Calculated properties

tetragonal Cu₂NiAl₃ (P4/mmm, no. 123) | PBEsol | density of states N(E) averaged over approximately EF ± 0.2 eV 0.211 states/eV per atom
LaY2Co2B2O3 (I4/mmm) | r2SCAN | density of states N(E) averaged over approximately EF ± 0.2 eV 0.318 states/eV per atom